Cr₂S₃ (space group R3̄c) by HSE06 => max. atomic moment 2.86 Bohr magnetons, magnetic polarization J 0.82 T, energetic preference for ferromagnetism over the lowest-lying alternative ordering 30 meV per magnetic atom; vs observed: Cr2S3 (β, R-3): ordered moment = 1.72 μB (for Cr, 4.2 K, Cr I site)